DFT results

O at the Ir/TaN coincidence phase boundary, (111) plane of Ir against the Ta-terminated (0001) plane of WC-type TaN, optimal segregation site, A = 1.02 nm² per solute, coincidence lattice of 16:13 surface meshes, azimuthal rotation 13.9°, TaN strained by 2.7% and 2.7% by r²SCAN (remark: an idealized interface, with no sites tried inside the TaN) -> minimum O-Ta distance from the solute 1.97 angstrom, minimum O-N distance from the solute 2.51 angstrom, Bader partial charge of the O impurity atom -1.23 e, m_Hirshfeld of the O solute 0.00 μ_B, Voronoi atomic volume of segregated O 11.1 Å³